Calculated properties

## TlTbP2Se6 in P21, #4, absolute temperature 600 K
r2SCAN+rVV10 results
median free path (heat carriers): 19 nm
median speed (heat carriers): 1.5 km/s
median lifetime (heat carriers): 9.9 ps

## Ca3Al2(SeO3)6 in R-3c, #167, absolute temperature 600 K
DFT-r2SCAN results
median free path (heat carriers): 19 nm
median speed (heat carriers): 2.9 km/s
median lifetime (heat carriers): 5.6 ps